DFT results

Within PET-OMAD-S (machine-learned potential), Zn4GeSe5 [#79] is found to have a Hill-averaged shear modulus G_H of 29.94 GPa, a VRH-averaged elastic modulus E of 76.92 GPa, an elastic stiffness coefficient c11 of 129.5 GPa, an elastic stiffness coefficient c12 of 56.50 GPa, an elastic stiffness coefficient c13 of 30.47 GPa and an elastic stiffness coefficient c33 of 73.75 GPa.
Within PET-MAD-S 1.6 (machine-learned potential), NaLaTe2 [#160] is found to have a Hill-averaged shear modulus G_H of 9.00 GPa, a VRH-averaged elastic modulus E of 24.43 GPa, an elastic stiffness coefficient c11 of 53.57 GPa, an elastic stiffness coefficient c12 of 16.93 GPa, an elastic stiffness coefficient c13 of 15.59 GPa and an elastic stiffness coefficient c33 of 53.97 GPa.
GaAl3N2P2 [#35] was studied in HSE06, where its Hill-averaged shear modulus G_H equals 74.00 GPa, its VRH-averaged elastic modulus E equals 186.4 GPa, its Poisson's ratio from the Hill-averaged bulk and shear moduli equals 0.259, its empirically predicted hardness H_V equals 11.17 GPa, its speed of sound (longitudinal, polycrystalline) equals 8.253 km s⁻¹ and its isotropic aggregate V_S equals 4.705 km s⁻¹.
BaSrB2O5 [P1] was studied in MACE-MPA-0 (machine-learned potential), where its Hill-averaged shear modulus G_H equals 26.30 GPa, its VRH-averaged elastic modulus E equals 69.57 GPa, its Poisson's ratio from the Hill-averaged bulk and shear moduli equals 0.323, its speed of sound (longitudinal, polycrystalline) equals 5.036 km s⁻¹, its isotropic aggregate V_S equals 2.577 km s⁻¹ and its elastic-constant Debye temperature T_D equals 346.9 K.
Within MACE-MPA-0 (machine-learned potential), Ta3Nb5Pt2 [#38] is found to have a Hill-averaged shear modulus G_H of 53.88 GPa, a VRH-averaged elastic modulus E of 148.1 GPa, a maximum zone-centre phonon frequency ω_max of the modelled cell of 213.9 cm⁻¹, a mixing enthalpy with respect to Fmmm Nb4Pt and Fmmm Ta4Pt of -0.670 meV atom⁻¹, a Poisson's ratio from the Hill-averaged bulk and shear moduli of 0.375 and a speed of sound (longitudinal, polycrystalline) of 4.523 km s⁻¹.
SrCaZnN2 [#107] was studied in SevenNet-l3i5 (machine-learned potential), where its Hill-averaged shear modulus G_H equals 31.32 GPa, its VRH-averaged elastic modulus E equals 81.10 GPa, its elastic stiffness coefficient c11 equals 113.8 GPa, its elastic stiffness coefficient c12 equals 33.07 GPa, its elastic stiffness coefficient c13 equals 39.79 GPa and its elastic stiffness coefficient c33 equals 144.7 GPa.
RbMoSeO6 [P312] was studied in MACE-MPA-0 (machine-learned potential), where its Hill-averaged shear modulus G_H equals 15.92 GPa, its VRH-averaged elastic modulus E equals 42.13 GPa, its elastic stiffness coefficient c11 equals 102.2 GPa, its elastic stiffness coefficient c12 equals 53.13 GPa, its elastic stiffness coefficient c13 equals 10.61 GPa and its elastic stiffness coefficient c33 equals 48.58 GPa.
Within PET-OMat-S (machine-learned potential), Cr6MnCoSn4 [I4mm] is found to have a Hill-averaged shear modulus G_H of 42.11 GPa, a VRH-averaged elastic modulus E of 97.16 GPa, a maximum zone-centre phonon frequency ω_max of the modelled cell of 266.7 cm⁻¹, a mixing enthalpy with respect to P4mm Cr3MnSn2 and P4mm Cr3CoSn2 of -2.120 meV atom⁻¹, a Poisson's ratio from the Hill-averaged bulk and shear moduli of 0.154 and a speed of sound (longitudinal, polycrystalline) of 3.503 km s⁻¹.
Within PET-OMat-S (machine-learned potential), TaNbZnNi [#99] is found to have a Hill-averaged shear modulus G_H of 37.80 GPa, a VRH-averaged elastic modulus E of 105.1 GPa, an elastic stiffness coefficient c11 of 210.7 GPa, an elastic stiffness coefficient c12 of 147.7 GPa, an elastic stiffness coefficient c13 of 129.7 GPa and an elastic stiffness coefficient c33 of 209.3 GPa.
Y6TeS12 [#148] was studied in r²SCAN, where its Hill-averaged shear modulus G_H equals 23.98 GPa, its VRH-averaged elastic modulus E equals 64.47 GPa, its elastic stiffness coefficient c11 equals 105.4 GPa, its elastic stiffness coefficient c12 equals 60.87 GPa, its elastic stiffness coefficient c13 equals 50.31 GPa and its elastic stiffness coefficient c33 equals 90.26 GPa.
Within PET-OMat-S (machine-learned potential), In5N3As2 [#166] is found to have a Hill-averaged shear modulus G_H of 33.55 GPa, a VRH-averaged elastic modulus E of 90.18 GPa, an elastic stiffness coefficient c11 of 133.3 GPa, an elastic stiffness coefficient c12 of 90.66 GPa, an elastic stiffness coefficient c13 of 68.47 GPa and an elastic stiffness coefficient c33 of 146.2 GPa.
Within GGA-PBEsol, Mg2ZnSSeTe [#5] is found to have a Hill-averaged shear modulus G_H of 17.75 GPa, a VRH-averaged elastic modulus E of 47.64 GPa, a maximum zone-centre phonon frequency ω_max of the modelled cell of 325.4 cm⁻¹, a mixing enthalpy with respect to Imm2 Mg3SSeTe and Imm2 Zn3SSeTe of -2.291 meV atom⁻¹, a Poisson's ratio from the Hill-averaged bulk and shear moduli of 0.342 and a speed of sound (longitudinal, polycrystalline) of 4.400 km s⁻¹.